With r2SCAN+U, we obtain for dicesium uranium hexabromide (Cs2UBr6) in Fm-3m, no. 225 an occupied Br 4p band centre relative to the VBM of -1.94 eV. With r2SCAN+rVV10, we obtain for Na2MnZr2Te6 in C2/m, no. 12 an occupied Te 5p band centre relative to the VBM of -2.47 eV. With r2SCAN+U, we obtain for Rb3PuCl6 in P21/c, no. 14 an occupied Cl 3p band centre relative to the VBM of -2.62 eV. With r2SCAN+rVV10, we obtain for Rb2GaAs2 in P21/c, no. 14 an occupied As 4s band centre relative to the VBM of -10.10 eV, an occupation n_4p per As atom of 4.0 and an occupied As 4p band centre relative to the VBM of -1.98 eV. With r2SCAN+rVV10, we obtain for NaHgPaCl6 in P-31c an occupied Cl 3p band centre relative to the VBM of -2.99 eV. With r2SCAN+rVV10, we obtain for K4SnSe4 in Pnma, no. 62 an occupied Se 4p band centre relative to the VBM of -1.05 eV. Calculations on Ag5PuBr12 in C2/m, no. 12 with r2SCAN+rVV10 yield an occupied Br 4p band centre relative to the VBM of -2.31 eV. With r2SCAN+rVV10, we obtain for LaAgSe2 in P21/c, no. 14 an occupied Se 4p band centre relative to the VBM of -2.41 eV.